Calculated properties

| Compound | Case | Functional | Remark | Result |
|---|---|---|---|---|
| an adlayer of Cp on Rh(100) | 1.16 nm² cell | rev-vdW-DF2 | not checked against measurements; a forced packing, past saturation | E_form per adsorbate (mean, 4.3 nm⁻², reference states CH4(g), H2(g)) 4.47 eV |
| interstitial H in amorphous In-Zn oxide (In:Zn = 5:1) | 174-atom sample no. 7, Fermi level at the conduction band minimum, against ½H2 | HISS | a learned potential made the glass; not checked against measurements | E_form at the most stable site (OH beside 2 trapped e⁻, q = -1) 0.39 eV |